{"compound": "Sr2Ir2CuSi3", "space_group": "Amm2", "system": "neutral Si-on-Cu antisite, 32-atom cell, from the pure elements", "method": "DFT-PBEsol", "formation energy [eV]": -0.49}
{"compound": "Hf₂Cr₃Mn", "space_group": "R3̄m", "system": "neutral Cr vacancy defect (VCr), vs. pure elements, 24 atoms/cell", "method": "SCAN+rVV10", "remark": "doubtful: it includes the strain energy of another functional's geometry", "formation energy [eV]": 3.36}
{"compound": "Mg₁₄NbCu", "space_group": "P6̄m2", "system": "neutral H at an interstitial site (Hᵢ), vs. pure elements, 48 atoms/cell", "method": "rev-vdW-DF2", "remark": "doubtful: it includes the strain energy of another functional's geometry", "formation energy [eV]": -0.16}
{"compound": "Zr₃W₃Al₂C₄", "space_group": "P3m1", "system": "neutral Al vacancy defect (VAl) (next to 6 Al, 3 W and 3 Zr), vs. pure elements, 48 atoms/cell", "method": "DFT-r2SCAN", "formation energy [eV]": 3.28}
{"compound": "NiAuCu₂Zn₄", "space_group": "R3̄m", "system": "neutral Au vacancy defect (VAu), vs. pure elements, 32 atoms/cell", "method": "DFT-PBEsol", "formation energy [eV]": 0.76}
{"compound": "Ti₂VMo₅N₄", "space_group": "Pmm2", "system": "neutral Mo vacancy defect (Va_Mo) (site 1 of 5), vs. pure elements, 24 atoms/cell", "method": "DFT-HSE06", "remark": "doubtful: it includes the strain energy of another functional's geometry", "formation energy [eV]": 2.63}
{"compound": "Ba₂AuGa₃Ge₄", "space_group": "P4̄m2", "system": "neutral Au-on-Ga antisite (AuGa) (5-fold site), vs. pure elements, 40 atoms/cell", "method": "DFT-HSE06", "remark": "doubtful: it includes the strain energy of another functional's geometry", "formation energy [eV]": -0.45}
{"compound": "Ba₂Mg₄In₃Ga", "space_group": "P4̄m2", "system": "neutral B at an interstitial site (Bᵢ), vs. pure elements, 30 atoms/cell", "method": "r2SCAN+SOC", "remark": "doubtful: it includes the strain energy of another functional's geometry", "formation energy [eV]": 1.40}
{"compound": "La₃Ti₄O₁₂", "space_group": "Amm2", "system": "neutral La vacancy defect (VLa) (site 3 of 3), vs. pure elements, 38 atoms/cell", "method": "OFR2", "remark": "doubtful: it includes the strain energy of another functional's geometry", "formation energy [eV]": 6.51}
{"compound": "Ti₂VSi₃", "space_group": "Amm2", "system": "neutral Si vacancy defect (Va_Si) (site 2 of 3), vs. pure elements, 36 atoms/cell", "method": "DFT-PBEsol", "formation energy [eV]": 2.25}
{"compound": "RhGaSb", "space_group": "F4̄3m", "system": "neutral Sb vacancy defect (VSb), vs. pure elements, 24 atoms/cell", "method": "OFR2", "remark": "doubtful: it includes the strain energy of another functional's geometry", "formation energy [eV]": 2.39}
{"compound": "TaNbW2Se8", "space_group": "P3m1", "system": "neutral W vacancy (site 1 of 2), 36-atom cell, from the pure elements", "method": "PET-OMAD-S (machine-learned potential)", "remark": "doubtful: it includes the strain energy of another functional's geometry", "formation energy [eV]": 4.40}
{"compound": "rorisite (CaFCl)", "space_group": "P4/nmm", "system": "neutral Ca vacancy, under +1.2% of biaxial strain in the (001) plane, 24-atom cell, from the pure elements", "method": "SevenNet-0 (machine-learned potential)", "formation energy [eV]": 9.35}
{"compound": "YCo₃Cu₂", "space_group": "P6/mmm", "system": "neutral Y vacancy defect (VY), vs. pure elements, 36 atoms/cell", "method": "DFT-PBEsol", "formation energy [eV]": 4.40}
{"compound": "TiAgAl₂", "space_group": "I4̄m2", "system": "neutral N at an interstitial site (Nᵢ), vs. pure elements, 36 atoms/cell", "method": "SOGGA", "remark": "doubtful: it includes the strain energy of another functional's geometry", "formation energy [eV]": -1.84}
{"compound": "In₃Al₄P₆As", "space_group": "Cm", "system": "neutral In vacancy defect (VIn) (site 2 of 3), vs. pure elements, 42 atoms/cell", "method": "DFT-r2SCAN", "formation energy [eV]": 4.60}
{"compound": "BaAl₂S₂Se₂", "space_group": "Cccm", "system": "neutral Li at an interstitial site (Liᵢ), vs. pure elements, 42 atoms/cell", "method": "DFT-HSE06", "formation energy [eV]": 0.95}
{"compound": "LuPdSn", "space_group": "P31m", "system": "neutral interstitial Lu (Luᵢ), vs. pure elements, 27 atoms/cell", "method": "rMS-RPBEl", "remark": "doubtful: it includes the strain energy of another functional's geometry", "formation energy [eV]": 4.48}
{"compound": "EuCuSb", "space_group": "P63/mmc", "system": "neutral Cu-on-Sb antisite, 24-atom cell, from the pure elements", "method": "DFT-r2SCAN", "formation energy [eV]": 2.89}
{"compound": "Zr3Pt4Sb4", "space_group": "I-42m", "system": "neutral Zr-on-Sb antisite (4-fold site), 33-atom cell, from the pure elements", "method": "optB88-vdW", "remark": "doubtful: it includes the strain energy of another functional's geometry", "formation energy [eV]": 1.44}
{"compound": "AgCu₆In", "space_group": "P6̄m2", "system": "neutral C at an interstitial site (Cᵢ), vs. pure elements, 24 atoms/cell", "method": "r2SCAN+rVV10", "formation energy [eV]": 3.14}
{"compound": "GaAl₃As₄", "space_group": "I4̄2m", "system": "neutral Ga-on-Al antisite (GaAl) (site 2 of 2), vs. pure elements, 32 atoms/cell", "method": "DFT-PBEsol", "formation energy [eV]": 0.26}
{"compound": "Sr₂Ag₄Zn₃In", "space_group": "P4̄m2", "system": "neutral Zn vacancy defect (VZn) (4-fold site), vs. pure elements, 30 atoms/cell", "method": "DFT-HSE06", "remark": "doubtful: it includes the strain energy of another functional's geometry", "formation energy [eV]": 0.75}
{"compound": "GaAlBN3", "space_group": "Cmc21", "system": "neutral Al-on-Ga antisite, 24-atom cell, from the pure elements", "method": "DFT-HSE06", "remark": "doubtful: it includes the strain energy of another functional's geometry", "formation energy [eV]": -1.96}
{"compound": "Nb₂In", "space_group": "I4/mmm", "system": "neutral In vacancy defect (VIn), supercell of 27 atoms, under niobium-rich conditions", "method": "r2SCAN+SOC", "formation energy [eV]": 3.21}
{"compound": "SrBiAsO₅", "space_group": "P1̄", "system": "neutral Sr vacancy defect (VSr), vs. pure elements, 32 atoms/cell", "method": "r2SCAN+D3(BJ)", "remark": "doubtful: it includes the strain energy of another functional's geometry", "formation energy [eV]": 11.29}
{"compound": "SnSi11", "space_group": "P31m", "system": "neutral Si vacancy (site 5 of 5), 36-atom cell, Si-rich", "method": "DFT-r2SCAN", "remark": "doubtful: it includes the strain energy of another functional's geometry", "formation energy [eV]": 3.73}
{"compound": "YbAgO₂", "space_group": "R3̄m", "system": "neutral H at an interstitial site (Hᵢ), vs. pure elements, 28 atoms/cell", "method": "MACE-MPA-0 (machine-learned potential)", "formation energy [eV]": -2.36}
{"compound": "Ti₄Pd₄Zn", "space_group": "I4/mmm", "system": "neutral Pd vacancy defect (VPd), vs. pure elements, 27 atoms/cell", "method": "DFT-HSE06", "remark": "doubtful: it includes the strain energy of another functional's geometry", "formation energy [eV]": 2.43}
{"compound": "RhNiCu₂Al₄", "space_group": "Amm2", "system": "neutral Al vacancy defect (VAl) (site 2 of 2), vs. pure elements, 32 atoms/cell", "method": "OFR2", "remark": "doubtful: it includes the strain energy of another functional's geometry", "formation energy [eV]": 1.91}
{"compound": "AgMnTiS₄", "space_group": "Imma", "system": "neutral Ti-on-Mn antisite (TiMn), vs. pure elements, 28 atoms/cell", "method": "DFT-r2SCAN", "remark": "doubtful: it includes the strain energy of another functional's geometry", "formation energy [eV]": -1.94}
{"compound": "MgIr₂In", "space_group": "Fm3̄m", "system": "neutral Mg-on-In antisite (MgIn), vs. pure elements, 32 atoms/cell", "method": "PET-OMat-S (machine-learned potential)", "formation energy [eV]": -0.08}